r2SCAN run on RhScB (Pbam) finished: incompressibility = 182 GPa